Relaxed structures from a DFT study of SiH3Cl adsorbed on Ni/Si-terminated NiSi(111) precovered with 1.9 Me-amd per nm²

They can include metastable forms and reference structures, such as a clean host or a free molecule. Learned potentials proposed many of the starting structures, and made any amorphous part.

A slab (C12ClH30N6Ni56Si65), relaxed in rev-vdW-DF2 with the first 68 atoms held:
170
Lattice="12.7812 0 0 -2.3901 12.0786 0 0 0 27.5" pbc="T T F"
Si 12.391 1.375 6
Si 5.402 4.395 6
Si 11.195 7.415 6
Si 4.207 10.434 6
Ni 7.761 0.351 6.214
Ni 0.773 3.371 6.214
Ni 6.566 6.391 6.214
Ni -0.422 9.41 6.214
Si 2.795 2.331 6.349
Si 8.588 5.351 6.349
Si 1.6 8.37 6.349
Si 7.393 11.39 6.349
Si 8.068 2.721 6.425
Si 1.08 5.741 6.425
Si 6.873 8.76 6.425
Si -0.115 11.78 6.425
Ni 10.09 1.681 6.56
Ni 3.102 4.701 6.56
Ni 8.895 7.721 6.56
Ni 1.907 10.74 6.56
Si 5.46 0.657 6.774
Si 11.253 3.677 6.774
Si 4.265 6.697 6.774
Si 10.058 9.716 6.774
Ni 4.741 2.824 7.511
Ni 10.534 5.844 7.511
Ni 3.546 8.863 7.511
Ni 9.339 11.883 7.511
Ni 1.213 1.257 7.78
Ni 7.007 4.277 7.78
Ni 0.018 7.296 7.78
Ni 5.811 10.316 7.78
Si 7.483 0.404 8.517
Si 0.494 3.424 8.517
Si 6.288 6.443 8.517
Si -0.701 9.463 8.517
Ni 8.646 2.4 8.731
Ni 1.658 5.42 8.731
Ni 7.451 8.439 8.731
Ni 0.463 11.459 8.731
Si 10.668 1.36 8.866
Si 3.16 1.75 8.942
Si 3.68 4.379 8.866
Si 8.953 4.77 8.942
Si 9.473 7.399 8.866
Si 1.965 7.789 8.942
Si 2.485 10.419 8.866
Si 7.758 10.809 8.942
Ni 5.182 0.71 9.077
Ni 10.975 3.73 9.077
Ni 3.987 6.749 9.077
Ni 9.78 9.769 9.077
Si 6.345 2.706 9.291
Si -0.643 5.725 9.291
Si 5.15 8.745 9.291
Si -1.838 11.765 9.291
Ni -0.167 1.853 10.028
Ni 5.627 4.873 10.028
Ni -1.362 7.892 10.028
Ni 4.432 10.912 10.028
Ni 9.087 0.286 10.296
Ni 2.099 3.305 10.296
Ni 7.892 6.325 10.296
Ni 0.903 9.345 10.296
Si 8.368 2.453 11.033
Si 1.38 5.472 11.033
Si 7.173 8.492 11.033
Si 0.185 11.512 11.033
Ni 3.737 1.425 11.226
Ni 9.546 4.463 11.235
Ni 2.5 7.491 11.284
Ni 8.324 10.498 11.28
Si 5.784 0.401 11.387
Si 11.564 3.383 11.398
Si 4.503 6.402 11.409
Si 9.838 6.843 11.411
Si 10.362 9.452 11.395
Si 2.836 9.865 11.425
Si 11.048 0.763 11.456
Si 4.011 3.807 11.516
Ni 4.813 8.761 11.507
Ni 6.063 2.751 11.609
Ni -0.948 5.755 11.554
Ni -2.102 11.798 11.568
Si 7.268 4.71 11.694
Si 1.443 1.735 11.776
Si 0.217 7.767 11.876
Si 6.015 10.769 11.869
Ni 0.71 3.934 12.546
Ni 7.717 0.886 12.604
Ni 6.419 6.919 12.602
Ni -0.518 9.982 12.699
Ni 9.985 2.332 12.807
Ni 8.678 8.31 12.815
Ni 1.768 11.417 12.792
Ni 2.993 5.403 12.969
Si 3.404 1.373 13.621
Si 9.158 4.325 13.61
Ni 10.186 6.423 13.627
Si 8.085 10.445 13.636
Ni 11.605 0.416 13.701
Ni 4.486 3.461 13.741
Si 2.22 7.455 13.679
Si 5.415 8.633 13.713
Ni 3.312 9.505 13.652
Ni 6.85 4.437 13.82
Si -0.679 5.296 13.855
Si 10.598 8.818 13.87
Si 3.72 11.869 13.912
Ni 1.079 1.622 13.959
Si 6.331 2.245 14.027
Si 11.926 2.789 14.005
Si 5.024 5.755 14.083
Si 9.399 0.705 14.243
Si 7.95 6.476 14.194
Ni -0.136 7.688 14.216
Ni 5.782 10.842 14.195
Si -1.587 11.409 14.161
Si 2.273 3.549 14.259
Si 1.106 9.773 14.285
H -0.566 8.045 15.659
H 9.708 3.04 15.864
N 5.208 6.22 15.896
N 9.189 1.026 16.025
H 3.213 5.606 16.009
N 7.511 6.795 15.954
N 0.984 10.454 16
N -1.276 11.105 16.018
H 1.119 5.314 16.105
Si 0.114 6.451 16.133
H 9.536 7.292 16.109
H 2.994 9.923 16.123
N 5.9 10.991 16.188
H 9.429 11.268 16.177
H 5.055 9.095 16.392
C 6.322 6.566 16.559
C -0.112 10.904 16.641
C 9.577 2.287 16.651
C 3.992 5.975 16.684
C 2.254 10.454 16.738
H -1.14 5.943 16.773
C 8.666 7.197 16.774
C 10.307 11.369 16.831
C 6.382 12.059 16.787
H 2.624 11.484 16.89
C 5.577 9.836 17.012
H 3.613 6.899 17.147
H 12.691 0.318 17.233
H 10.532 2.211 17.199
H 8.788 2.653 17.329
H 8.502 8.177 17.254
H 6.494 9.359 17.407
H 4.15 5.212 17.462
H 8.918 6.445 17.538
H 2.167 9.928 17.697
H 10.22 10.64 17.652
Cl 0.969 7.48 17.883
H 4.931 10.092 17.87
C 6.239 6.644 18.062
C 0.021 11.211 18.109
C 8.904 0.041 18.288
H 0.886 11.868 18.272
H 5.321 7.15 18.386
H 6.205 5.623 18.48
H 7.091 7.16 18.507
H -0.861 11.714 18.51
H 9.487 0.904 18.621
H 0.196 10.283 18.677
H 7.004 11.208 18.66
H 7.912 0.09 18.765

A slab (C12ClH30N6Ni56Si65), relaxed in rev-vdW-DF2 with the first 68 atoms held:
170
Lattice="12.7812 0 0 -2.3901 12.0786 0 0 0 27.5" pbc="T T F"
Si 12.391 1.375 6
Si 5.402 4.395 6
Si 11.195 7.415 6
Si 4.207 10.434 6
Ni 7.761 0.351 6.214
Ni 0.773 3.371 6.214
Ni 6.566 6.391 6.214
Ni -0.422 9.41 6.214
Si 2.795 2.331 6.349
Si 8.588 5.351 6.349
Si 1.6 8.37 6.349
Si 7.393 11.39 6.349
Si 8.068 2.721 6.425
Si 1.08 5.741 6.425
Si 6.873 8.76 6.425
Si -0.115 11.78 6.425
Ni 10.09 1.681 6.56
Ni 3.102 4.701 6.56
Ni 8.895 7.721 6.56
Ni 1.907 10.74 6.56
Si 5.46 0.657 6.774
Si 11.253 3.677 6.774
Si 4.265 6.697 6.774
Si 10.058 9.716 6.774
Ni 4.741 2.824 7.511
Ni 10.534 5.844 7.511
Ni 3.546 8.863 7.511
Ni 9.339 11.883 7.511
Ni 1.213 1.257 7.78
Ni 7.007 4.277 7.78
Ni 0.018 7.296 7.78
Ni 5.811 10.316 7.78
Si 7.483 0.404 8.517
Si 0.494 3.424 8.517
Si 6.288 6.443 8.517
Si -0.701 9.463 8.517
Ni 8.646 2.4 8.731
Ni 1.658 5.42 8.731
Ni 7.451 8.439 8.731
Ni 0.463 11.459 8.731
Si 10.668 1.36 8.866
Si 3.16 1.75 8.942
Si 3.68 4.379 8.866
Si 8.953 4.77 8.942
Si 9.473 7.399 8.866
Si 1.965 7.789 8.942
Si 2.485 10.419 8.866
Si 7.758 10.809 8.942
Ni 5.182 0.71 9.077
Ni 10.975 3.73 9.077
Ni 3.987 6.749 9.077
Ni 9.78 9.769 9.077
Si 6.345 2.706 9.291
Si -0.643 5.725 9.291
Si 5.15 8.745 9.291
Si -1.838 11.765 9.291
Ni -0.167 1.853 10.028
Ni 5.627 4.873 10.028
Ni -1.362 7.892 10.028
Ni 4.432 10.912 10.028
Ni 9.087 0.286 10.296
Ni 2.099 3.305 10.296
Ni 7.892 6.325 10.296
Ni 0.903 9.345 10.296
Si 8.368 2.453 11.033
Si 1.38 5.472 11.033
Si 7.173 8.492 11.033
Si 0.185 11.512 11.033
Ni 3.738 1.451 11.245
Ni 8.334 10.478 11.205
Ni 9.502 4.464 11.256
Ni 2.542 7.494 11.278
Si 5.762 0.384 11.41
Si 11.5 3.388 11.41
Si 4.575 6.419 11.408
Si 10.387 9.446 11.406
Si 2.86 9.855 11.394
Si 11.009 0.777 11.482
Ni 6.037 2.725 11.535
Si 4.043 3.808 11.455
Si 9.852 6.805 11.466
Ni -0.911 5.737 11.589
Ni 4.893 8.776 11.578
Ni -2.125 11.802 11.58
Si 1.464 1.703 11.736
Si 0.234 7.773 11.76
Si 6.037 10.809 11.789
Si 7.218 4.745 11.895
Ni 0.644 3.883 12.588
Ni 6.514 6.95 12.62
Ni -0.468 9.985 12.603
Ni 7.592 0.913 12.732
Ni 2.921 5.346 12.814
Ni 8.782 8.399 12.8
Ni 1.777 11.411 12.779
Ni 9.921 2.328 12.879
Si 3.413 1.371 13.643
Si 9.278 4.453 13.637
Si 2.155 7.386 13.641
Ni 3.355 9.396 13.558
Si 7.975 10.422 13.571
Ni 11.48 0.431 13.704
Ni 4.479 3.469 13.704
Ni 10.474 6.496 13.697
Si 6.577 2.625 13.797
Ni 1.08 1.516 13.884
Si 4.855 5.863 13.94
Si 11.897 2.699 14.014
Si -0.14 5.574 14.008
Ni -0.09 7.816 13.961
Si 5.325 8.415 13.967
Si 10.712 8.884 13.977
Ni 5.628 10.672 13.966
Si -1.793 11.37 13.985
Si 3.556 11.634 14.136
Si 2.24 3.614 14.226
Ni 6.931 4.863 14.198
Si 8.248 6.745 14.241
Si 1.229 9.745 14.234
Si 9.3 0.489 14.287
N 11.953 3.487 15.593
C 0.166 4.595 15.719
N 1.546 4.085 15.768
H 8.71 9.062 15.89
N 3.071 11.801 15.937
N 8.083 7.074 16.017
N 1.192 10.344 15.979
H 7.292 0.715 16.155
N 6.941 5.083 16.184
H 10.325 2.417 16.34
H 2.717 7.024 16.269
H -0.289 8.897 16.265
H 5.594 3.512 16.374
H 10.107 4.183 16.428
C 10.854 3.365 16.533
C 2.015 11.246 16.557
C 8.59 8.285 16.656
C 6.408 0.484 16.764
H -1.129 5.97 16.787
C 7.543 6.086 16.782
H 3.917 9.135 16.829
C 0.132 9.754 16.814
H 2.978 3.023 16.867
C -0.13 5.521 16.895
H 0.607 6.337 16.9
C 1.998 3.503 17.026
C 6.289 4.077 17.01
H -0.69 10.469 16.991
H 5.972 1.431 17.108
H 9.573 8.128 17.137
Si 3.684 7.709 17.165
H 4.959 6.96 17.301
H 1.297 2.728 17.394
H 7.022 3.367 17.437
H 7.876 8.666 17.402
H 11.21 3.347 17.575
H 4.355 11.973 17.631
H 2.122 4.269 17.812
H 5.709 4.525 17.835
H 0.527 9.387 17.772
H -0.079 5.007 17.869
C 1.724 11.629 17.985
H 0.643 11.729 18.139
H 4.581 0.5 18.256
C 7.683 6.167 18.281
H 8.604 6.692 18.56
H 7.711 5.165 18.724
H 6.837 6.71 18.734
H 2.088 10.856 18.683
Cl 2.798 7.705 19.081

A slab (C12ClH30N6Ni56Si65), relaxed in rev-vdW-DF2 with the first 68 atoms held:
170
Lattice="12.7812 0 0 -2.3901 12.0786 0 0 0 27.5" pbc="T T F"
Si 12.391 1.375 6
Si 5.402 4.395 6
Si 11.195 7.415 6
Si 4.207 10.434 6
Ni 7.761 0.351 6.214
Ni 0.773 3.371 6.214
Ni 6.566 6.391 6.214
Ni -0.422 9.41 6.214
Si 2.795 2.331 6.349
Si 8.588 5.351 6.349
Si 1.6 8.37 6.349
Si 7.393 11.39 6.349
Si 8.068 2.721 6.425
Si 1.08 5.741 6.425
Si 6.873 8.76 6.425
Si -0.115 11.78 6.425
Ni 10.09 1.681 6.56
Ni 3.102 4.701 6.56
Ni 8.895 7.721 6.56
Ni 1.907 10.74 6.56
Si 5.46 0.657 6.774
Si 11.253 3.677 6.774
Si 4.265 6.697 6.774
Si 10.058 9.716 6.774
Ni 4.741 2.824 7.511
Ni 10.534 5.844 7.511
Ni 3.546 8.863 7.511
Ni 9.339 11.883 7.511
Ni 1.213 1.257 7.78
Ni 7.007 4.277 7.78
Ni 0.018 7.296 7.78
Ni 5.811 10.316 7.78
Si 7.483 0.404 8.517
Si 0.494 3.424 8.517
Si 6.288 6.443 8.517
Si -0.701 9.463 8.517
Ni 8.646 2.4 8.731
Ni 1.658 5.42 8.731
Ni 7.451 8.439 8.731
Ni 0.463 11.459 8.731
Si 10.668 1.36 8.866
Si 3.16 1.75 8.942
Si 3.68 4.379 8.866
Si 8.953 4.77 8.942
Si 9.473 7.399 8.866
Si 1.965 7.789 8.942
Si 2.485 10.419 8.866
Si 7.758 10.809 8.942
Ni 5.182 0.71 9.077
Ni 10.975 3.73 9.077
Ni 3.987 6.749 9.077
Ni 9.78 9.769 9.077
Si 6.345 2.706 9.291
Si -0.643 5.725 9.291
Si 5.15 8.745 9.291
Si -1.838 11.765 9.291
Ni -0.167 1.853 10.028
Ni 5.627 4.873 10.028
Ni -1.362 7.892 10.028
Ni 4.432 10.912 10.028
Ni 9.087 0.286 10.296
Ni 2.099 3.305 10.296
Ni 7.892 6.325 10.296
Ni 0.903 9.345 10.296
Si 8.368 2.453 11.033
Si 1.38 5.472 11.033
Si 7.173 8.492 11.033
Si 0.185 11.512 11.033
Ni 3.749 1.447 11.235
Ni 2.512 7.468 11.243
Ni 9.555 4.467 11.256
Ni 8.308 10.514 11.297
Si 5.771 0.383 11.413
Si 11.034 0.79 11.417
Si 11.578 3.394 11.429
Si 4.515 6.394 11.418
Si 10.331 9.439 11.41
Si 2.834 9.851 11.447
Si 4.035 3.807 11.503
Ni -0.951 5.751 11.546
Si 9.829 6.841 11.452
Ni 4.821 8.76 11.511
Ni 6.069 2.753 11.601
Ni -2.098 11.82 11.636
Si 7.28 4.711 11.687
Si 1.452 1.729 11.766
Si 5.996 10.789 11.783
Si 0.229 7.743 11.871
Ni 7.673 0.941 12.636
Ni 0.742 3.909 12.585
Ni 6.426 6.928 12.603
Ni -0.503 9.931 12.594
Ni 9.962 2.344 12.81
Ni 1.729 11.397 12.808
Ni 8.707 8.351 12.855
Ni 3.022 5.362 12.966
Ni 11.428 0.404 13.622
Si 3.461 1.395 13.569
Si 2.25 7.443 13.602
Si 9.176 4.343 13.656
Ni 10.237 6.43 13.687
Si 5.437 8.619 13.737
Ni 3.363 9.512 13.672
Si 7.898 10.409 13.675
Ni 4.559 3.419 13.76
Ni 6.846 4.481 13.801
Si -0.525 5.389 13.852
Si 10.677 8.79 13.934
Ni 1.029 1.501 13.952
Si 11.909 2.781 13.993
Ni 5.622 10.804 13.992
Si -1.916 11.253 13.98
Si 3.641 11.891 13.971
Si 5.006 5.734 14.102
Si 9.262 0.67 14.246
Si 6.49 2.237 14.191
Si 7.963 6.484 14.19
Ni -0.067 7.712 14.171
Si 1.148 9.701 14.222
Si 2.316 3.526 14.296
H 1.463 0.146 14.861
N 5.108 6.506 15.817
N 7.456 6.888 15.92
H 1.425 12.001 15.866
N 9.136 1.172 16.015
N 7.018 2.223 16.026
H 3.089 6.005 16.021
N 0.95 9.975 16.005
H 10.878 0.033 16.242
N 0.03 7.865 16.171
H 5.019 2.794 16.282
H 9.508 6.905 16.29
H -1.004 6.062 16.391
C 6.206 6.988 16.429
H 3.452 7.698 16.428
Si 1.528 3.086 16.475
C 3.821 6.658 16.511
C 8.159 1.875 16.624
C 1.359 11.226 16.641
H 0.138 3.582 16.732
C 10.299 0.762 16.823
C 8.593 7.291 16.762
H 8.692 8.39 16.818
C 0.528 8.926 16.765
H 1.596 1.645 16.866
C 5.952 2.801 16.863
H 10.971 1.611 17.034
C -0.407 6.75 17.004
H 6.151 3.854 17.123
H 2.352 11.149 17.12
H 0.447 6.174 17.406
H 0.616 11.56 17.381
H 3.888 6.356 17.563
C 6.024 7.701 17.746
H 5.113 8.311 17.718
H 9.985 0.291 17.767
H 5.795 2.212 17.779
H 8.519 6.868 17.775
H -1.032 7.083 17.851
H 6.865 8.366 17.96
C 8.384 2.29 18.058
Cl 2.638 3.923 18.143
H 9.442 2.511 18.237
H 7.801 3.182 18.305
C 0.671 9.006 18.265
H 5.922 6.99 18.583
H 1.457 9.71 18.557
H 0.913 8.021 18.682
H -0.27 9.343 18.731
H 8.087 1.491 18.758

A slab (C12ClH30N6Ni56Si65), relaxed in rev-vdW-DF2 with the first 68 atoms held:
170
Lattice="12.7812 0 0 -2.3901 12.0786 0 0 0 27.5" pbc="T T F"
Si 12.391 1.375 6
Si 5.402 4.395 6
Si 11.195 7.415 6
Si 4.207 10.434 6
Ni 7.761 0.351 6.214
Ni 0.773 3.371 6.214
Ni 6.566 6.391 6.214
Ni -0.422 9.41 6.214
Si 2.795 2.331 6.349
Si 8.588 5.351 6.349
Si 1.6 8.37 6.349
Si 7.393 11.39 6.349
Si 8.068 2.721 6.425
Si 1.08 5.741 6.425
Si 6.873 8.76 6.425
Si -0.115 11.78 6.425
Ni 10.09 1.681 6.56
Ni 3.102 4.701 6.56
Ni 8.895 7.721 6.56
Ni 1.907 10.74 6.56
Si 5.46 0.657 6.774
Si 11.253 3.677 6.774
Si 4.265 6.697 6.774
Si 10.058 9.716 6.774
Ni 4.741 2.824 7.511
Ni 10.534 5.844 7.511
Ni 3.546 8.863 7.511
Ni 9.339 11.883 7.511
Ni 1.213 1.257 7.78
Ni 7.007 4.277 7.78
Ni 0.018 7.296 7.78
Ni 5.811 10.316 7.78
Si 7.483 0.404 8.517
Si 0.494 3.424 8.517
Si 6.288 6.443 8.517
Si -0.701 9.463 8.517
Ni 8.646 2.4 8.731
Ni 1.658 5.42 8.731
Ni 7.451 8.439 8.731
Ni 0.463 11.459 8.731
Si 10.668 1.36 8.866
Si 3.16 1.75 8.942
Si 3.68 4.379 8.866
Si 8.953 4.77 8.942
Si 9.473 7.399 8.866
Si 1.965 7.789 8.942
Si 2.485 10.419 8.866
Si 7.758 10.809 8.942
Ni 5.182 0.71 9.077
Ni 10.975 3.73 9.077
Ni 3.987 6.749 9.077
Ni 9.78 9.769 9.077
Si 6.345 2.706 9.291
Si -0.643 5.725 9.291
Si 5.15 8.745 9.291
Si -1.838 11.765 9.291
Ni -0.167 1.853 10.028
Ni 5.627 4.873 10.028
Ni -1.362 7.892 10.028
Ni 4.432 10.912 10.028
Ni 9.087 0.286 10.296
Ni 2.099 3.305 10.296
Ni 7.892 6.325 10.296
Ni 0.903 9.345 10.296
Si 8.368 2.453 11.033
Si 1.38 5.472 11.033
Si 7.173 8.492 11.033
Si 0.185 11.512 11.033
Ni 3.737 1.419 11.204
Ni 9.531 4.471 11.245
Ni 2.514 7.484 11.258
Ni 8.334 10.513 11.281
Si 5.789 0.387 11.406
Si 11.043 0.797 11.394
Si 11.554 3.403 11.41
Si 4.513 6.409 11.409
Si 10.367 9.439 11.406
Si 4.021 3.796 11.48
Ni -0.953 5.745 11.534
Si 9.834 6.828 11.458
Si 2.863 9.825 11.467
Ni 6.06 2.744 11.583
Ni 4.882 8.758 11.591
Ni -2.096 11.795 11.576
Si 7.259 4.724 11.734
Si 1.438 1.749 11.788
Si 6.026 10.794 11.761
Si 0.231 7.764 11.894
Ni 7.714 0.926 12.605
Ni 6.437 6.904 12.59
Ni -0.473 9.969 12.616
Ni 0.603 3.931 12.732
Ni 9.96 2.354 12.781
Ni 8.712 8.364 12.821
Ni 1.794 11.419 12.799
Ni 2.933 5.347 12.877
Ni 11.537 0.34 13.555
Si 3.375 1.361 13.568
Si 9.206 4.393 13.646
Si 2.29 7.472 13.641
Si 7.95 10.408 13.644
Ni 4.492 3.448 13.702
Ni 10.268 6.49 13.707
Ni 3.48 9.516 13.703
Si -0.415 5.644 13.794
Ni 6.874 4.53 13.879
Si 10.654 8.882 13.931
Ni 1.03 1.608 13.965
Si 6.388 2.307 13.99
Si 4.912 5.713 14.009
Si 5.65 8.592 14.008
Ni 5.702 10.835 13.961
Si -1.675 11.429 13.97
Si 3.722 11.902 13.983
Si 11.741 2.575 14.135
Si 9.413 0.685 14.233
Si 8.027 6.637 14.239
Ni -0.053 7.881 14.196
Si 1.253 9.771 14.242
Si 2.311 3.505 14.285
N 4.968 6.495 15.59
C 5.946 7.613 15.72
N 7.337 7.118 15.793
H 4.049 0.034 15.864
N 11.264 2.74 15.936
N 9.389 1.277 15.982
N 1.046 10.121 16.011
H 0.302 3.754 16.145
N -0.036 8.098 16.185
H 8.248 10.559 16.334
H 5.527 11.899 16.267
H 3.38 5.377 16.351
H 11.45 6.487 16.378
C 3.885 6.338 16.543
H 3.115 7.136 16.453
C 10.217 2.174 16.56
C 1.513 11.352 16.642
C 8.344 0.671 16.822
C -0.568 3.496 16.763
H 4.6 8.941 16.787
C 0.518 9.13 16.78
H 8.701 5.95 16.878
C 5.62 8.539 16.89
H 10.126 9.06 16.922
H 6.314 9.39 16.871
H 7.52 1.378 17.024
C 7.697 6.386 17.006
C -0.609 7.037 16.997
H 11.769 4.428 17.136
H 6.989 5.558 17.211
H 2.478 11.214 17.164
H 0.169 6.325 17.33
H 0.764 11.741 17.349
Si 9.204 10.126 17.384
H -0.207 2.891 17.609
H 4.255 6.323 17.581
H 8.753 0.293 17.771
H 7.728 7.047 17.89
H -1.143 7.418 17.883
H 5.703 8.039 17.869
Cl 10.35 11.789 17.924
C 9.948 2.542 17.998
H 8.871 2.579 18.193
H 10.37 3.519 18.249
C 0.615 9.256 18.279
H 8.485 9.699 18.621
H 1.546 9.763 18.565
H 10.391 1.798 18.681
H -0.221 9.855 18.678
H 0.598 8.275 18.764

A slab (C12ClH30N6Ni56Si65), relaxed in rev-vdW-DF2 with the first 68 atoms held:
170
Lattice="12.7812 0 0 -2.3901 12.0786 0 0 0 27.5" pbc="T T F"
Si 12.391 1.375 6
Si 5.402 4.395 6
Si 11.195 7.415 6
Si 4.207 10.434 6
Ni 7.761 0.351 6.214
Ni 0.773 3.371 6.214
Ni 6.566 6.391 6.214
Ni -0.422 9.41 6.214
Si 2.795 2.331 6.349
Si 8.588 5.351 6.349
Si 1.6 8.37 6.349
Si 7.393 11.39 6.349
Si 8.068 2.721 6.425
Si 1.08 5.741 6.425
Si 6.873 8.76 6.425
Si -0.115 11.78 6.425
Ni 10.09 1.681 6.56
Ni 3.102 4.701 6.56
Ni 8.895 7.721 6.56
Ni 1.907 10.74 6.56
Si 5.46 0.657 6.774
Si 11.253 3.677 6.774
Si 4.265 6.697 6.774
Si 10.058 9.716 6.774
Ni 4.741 2.824 7.511
Ni 10.534 5.844 7.511
Ni 3.546 8.863 7.511
Ni 9.339 11.883 7.511
Ni 1.213 1.257 7.78
Ni 7.007 4.277 7.78
Ni 0.018 7.296 7.78
Ni 5.811 10.316 7.78
Si 7.483 0.404 8.517
Si 0.494 3.424 8.517
Si 6.288 6.443 8.517
Si -0.701 9.463 8.517
Ni 8.646 2.4 8.731
Ni 1.658 5.42 8.731
Ni 7.451 8.439 8.731
Ni 0.463 11.459 8.731
Si 10.668 1.36 8.866
Si 3.16 1.75 8.942
Si 3.68 4.379 8.866
Si 8.953 4.77 8.942
Si 9.473 7.399 8.866
Si 1.965 7.789 8.942
Si 2.485 10.419 8.866
Si 7.758 10.809 8.942
Ni 5.182 0.71 9.077
Ni 10.975 3.73 9.077
Ni 3.987 6.749 9.077
Ni 9.78 9.769 9.077
Si 6.345 2.706 9.291
Si -0.643 5.725 9.291
Si 5.15 8.745 9.291
Si -1.838 11.765 9.291
Ni -0.167 1.853 10.028
Ni 5.627 4.873 10.028
Ni -1.362 7.892 10.028
Ni 4.432 10.912 10.028
Ni 9.087 0.286 10.296
Ni 2.099 3.305 10.296
Ni 7.892 6.325 10.296
Ni 0.903 9.345 10.296
Si 8.368 2.453 11.033
Si 1.38 5.472 11.033
Si 7.173 8.492 11.033
Si 0.185 11.512 11.033
Ni 3.738 1.446 11.243
Ni 8.334 10.476 11.213
Ni 9.528 4.466 11.25
Ni 2.535 7.493 11.289
Si 5.75 0.373 11.405
Si 11.512 3.388 11.407
Si 4.532 6.407 11.417
Si 10.373 9.428 11.428
Si 2.875 9.828 11.428
Si 11.014 0.774 11.468
Si 4.036 3.805 11.459
Si 9.85 6.802 11.498
Ni 6.041 2.728 11.556
Ni -0.915 5.744 11.606
Ni 4.906 8.757 11.575
Ni -2.122 11.788 11.575
Si 1.462 1.698 11.729
Si 7.261 4.718 11.746
Si 0.24 7.77 11.768
Si 6.039 10.811 11.768
Ni 0.644 3.878 12.581
Ni 6.459 6.908 12.577
Ni -0.47 9.962 12.61
Ni 7.607 0.915 12.658
Ni 8.735 8.377 12.819
Ni 1.786 11.377 12.783
Ni 9.933 2.324 12.863
Ni 2.929 5.33 12.851
Si 3.396 1.331 13.637
Ni 3.461 9.338 13.611
Si 7.951 10.422 13.583
Ni 11.48 0.413 13.688
Ni 4.468 3.422 13.704
Si 9.205 4.409 13.656
Si 2.156 7.365 13.676
Ni 10.386 6.467 13.753
Ni 1.069 1.483 13.871
Si 6.489 2.458 13.882
Ni 6.868 4.653 13.89
Ni 5.624 10.78 13.94
Si 11.896 2.681 13.999
Si -0.146 5.563 14.023
Si 4.876 5.728 14.023
Ni -0.111 7.799 13.96
Si 5.685 8.56 13.984
Si 10.67 8.855 14.005
Si -1.797 11.34 13.965
Si 2.235 3.578 14.214
Si 8.109 6.654 14.218
Si 1.283 9.696 14.234
Si 3.536 11.604 14.179
Si 9.299 0.546 14.268
N 11.94 3.452 15.582
N 4.966 6.547 15.586
C 0.164 4.543 15.719
N 7.369 7.074 15.749
C 6.004 7.617 15.701
N 1.533 3.994 15.769
N 1.198 10.313 15.977
N 3.02 11.833 15.954
H 7.255 0.692 16.25
H 10.304 2.385 16.319
H 3.242 5.609 16.302
H -0.195 8.782 16.286
H 8.753 10.124 16.353
C 10.854 3.316 16.535
H 10.121 4.147 16.468
C 3.876 6.475 16.545
H 3.223 7.372 16.511
C 1.947 11.28 16.547
H 4.753 9.05 16.748
C 6.287 0.612 16.766
H 2.871 2.779 16.83
H -1.088 5.943 16.817
H 6.495 9.369 16.843
C 0.152 9.69 16.803
H 12.219 0.209 16.915
H 5.875 1.629 16.88
C -0.102 5.462 16.909
H 8.849 6.117 16.875
H 0.66 6.255 16.915
C 5.737 8.572 16.862
H -0.723 10.349 16.93
C 1.893 3.263 16.982
C 7.88 6.612 17.034
H 1.153 2.474 17.219
Si 8.877 11.228 17.341
H 7.195 5.881 17.505
H 11.225 3.258 17.571
H 4.249 6.356 17.576
H 8.045 7.446 17.738
H 7.552 11.801 17.706
H 6.475 0.17 17.756
H 5.776 8.074 17.844
H 0.536 9.397 17.792
H 1.984 3.936 17.852
H -0.062 4.933 17.875
C 1.555 11.76 17.921
H 0.464 11.751 18.036
H 4.296 0.702 18.098
H 1.976 11.115 18.71
Cl 9.674 10.367 19.082
